With HSE06 on r2SCAN geometries, we obtain for the recoil ejection of H2O from the surface of (-111) surface of monoclinic HfO2, hydroxylated with 2.3 terminal and 2.3 bridging OH groups per nm², after addition of 0.8 HCl per nm² (kick along the outward normal to the group H2O as a whole, which has 1 O-Hf bond to the surface and whose O lies 0.59 Å below the highest atom, 1.31 nm² cell at 0 K) (remark: not checked against measurements) an energy required to fully detach neutral H2O without re-optimisation of either fragment of 1.67 eV.